With rev-vdW-DF2//r2SCAN+rVV10, we obtain for Sn(NMe2)4 adsorbed on Ge(100)-(2×1), with one OH and one H on each dimer, and every OH on the same side of the row (coverage 0.78 per nm², reacted: SnC8H25N4O (with OH from the surface, on Ge)) (remark: not checked against measurements; other products may be lower) an adsorption energy of the reacted state relative to the gas-phase molecule (negative if exothermic) of -1.16 eV.